First-principles data

Task: estimate the rSCAN result for Hf2VC3 in C2/m (remark: doubtful: it includes the strain energy of another functional's geometry).
Answer: relative energy E_rel (reference: P2/m ordering) -47.21 meV/atom

Task: estimate the DFT-PBEsol result for ordered Ge₀.₇₅Si₀.₂₅O₂ in C2/m (remark: doubtful: it includes the strain energy of another functional's geometry).
Answer: relative energy E_rel (reference: P2/m ordering) -2.807 meV/atom